[r²SCAN+rVV10] manganese diselenide in Cmce: manganese electric field gradient (Vzz) = 0.32 ×10²¹ V/m², η of the EFG at Mn = 0.10, magnitude of the Mn quadrupole coupling constant = 2.57 MHz, position of the highest-frequency peak in the manganese NQR spectrum = 0.770 MHz, selenium electric field gradient (Vzz) = 0.69 ×10²¹ V/m², η of the EFG at Se = 0.80
[r²SCAN] hafnium silver silicide (HfAgSi) in P6̄m2: silicon electric field gradient (Vzz) = 2.98 ×10²¹ V/m², η of the EFG at Si = 0.00
[r²SCAN] ordered Mg₀.₅Cd₀.₅S in Pmn2₁: magnesium electric field gradient (Vzz) = 1.09 ×10²¹ V/m², η of the EFG at Mg = 0.24, magnitude of the Mg quadrupole coupling constant = 5.27 MHz, position of the highest-frequency peak in the magnesium NQR spectrum = 1.56 MHz, cadmium electric field gradient (Vzz) = -9.96 ×10²¹ V/m², η of the EFG at Cd = 0.81
[r²SCAN] barium uranium oxide (Ba₃UO₆) in P2₁/c: uranium electric field gradient (Vzz) = 13.0 ×10²¹ V/m², η of the EFG at U = 0.74
[r²SCAN] cerium ruthenium boride (CeRuB₂) in Pnma: ruthenium electric field gradient (Vzz) = 8.39 ×10²¹ V/m², η of the EFG at Ru = 0.42, magnitude of the Ru quadrupole coupling constant = 93.3 MHz, position of the highest-frequency peak in the ruthenium NQR spectrum = 27.1 MHz, boron electric field gradient (Vzz) = 0.36 ×10²¹ V/m², η of the EFG at B = 0.86
[r²SCAN] Y₃AgSiSe₇ in P6₃: silver electric field gradient (Vzz) = 16.4 ×10²¹ V/m², η of the EFG at Ag = 0.00, yttrium electric field gradient (Vzz) = -4.65 ×10²¹ V/m², η of the EFG at Y = 0.39, silicon electric field gradient (Vzz) = -0.88 ×10²¹ V/m², η of the EFG at Si = 0.00
[r²SCAN] Sr-Cu-Zn compound SrCu₂Zn₃ in Cmcm: strontium electric field gradient (Vzz) = -4.23 ×10²¹ V/m², η of the EFG at Sr = 0.33, magnitude of the Sr quadrupole coupling constant = 31.2 MHz, position of the highest-frequency peak in the strontium NQR spectrum = 5.15 MHz, copper electric field gradient (Vzz) = -2.76 ×10²¹ V/m², η of the EFG at Cu = 0.49
[r²SCAN] La3Zn2In2 in C2/m: zinc electric field gradient (Vzz) = -2.41 ×10²¹ V/m², η of the EFG at Zn = 0.01, magnitude of the Zn quadrupole coupling constant = 7.10 MHz, position of the highest-frequency peak in the zinc NQR spectrum = 2.13 MHz, indium electric field gradient (Vzz) = 10.6 ×10²¹ V/m², η of the EFG at In = 0.97